Computed values

- AlSc₆InN₈ in C2/m, no. 12: DFT-r2SCAN mean distance from the Al site to its 6 nearest neighbours 2.166 Å